Calculated properties

The open [11-2] step on the (111) surface of NiSi2 (nickel disilicide) (fluorite structure, unreconstructed, terrace ending in a whole Si-Ni-Si layer, one layer high, from the vicinal (597) surface with terraces 13.3 Å wide, lowest-energy edge termination in PBEsol at midway chemical potentials, whose least coordinated atom is Si with 5 neighbours, stoichiometric) was studied in RPBE on rescaled PBEsol geometries (remark: such dipoles came out smaller than the few measured ones), where its electric dipole moment of one repeat length of step (positive for work function change ΔΦ < 0) equals -0.371 D.

The [001]-oriented step edge on the (110) face of Ir (iridium) in Fm-3m (unreconstructed, one layer high, from the vicinal (210) surface with terraces 4.1 Å wide) was studied in r²SCAN+rVV10 on rescaled PBEsol geometries (remark: rough, as it depends on the slab's thickness; such dipoles came out smaller than the few measured ones), where its electric dipole moment of one repeat length of step (positive for work function change ΔΦ < 0) equals -0.036 D.

The open ledge along [11-2] on the (111) surface terminated by the Ti layer of TiN (titanium mononitride) in Fm-3m (unreconstructed, one layer high, from the vicinal (7 11 9) surface with terraces 13.4 Å wide, second lowest-energy edge termination in PBEsol at midway chemical potentials, whose least coordinated atom is Ti with 2 neighbours, stoichiometric) was studied in LDA on rescaled PBEsol geometries (remark: such dipoles came out smaller than the few measured ones), where its electric dipole moment of one repeat length of step (positive for work function change ΔΦ < 0) equals 0.985 D.

Within RPBE on rescaled PBEsol geometries, the open [11-2] step on the (111) surface of CoSi2 (cobalt disilicide) (fluorite structure, unreconstructed, terrace ending in a whole Si-Co-Si layer, one layer high, from the vicinal (597) surface with terraces 13.2 Å wide, lowest-energy edge termination in PBEsol at midway chemical potentials, whose least coordinated atom is Si with 5 neighbours, with 1 more Si atom per period than the crystal and its terraces would have) (remark: rough, as it depends on the slab's thickness; such dipoles came out smaller than the few measured ones) is found to have an electric dipole moment of one repeat length of step (positive for work function change ΔΦ < 0) of 0.249 D.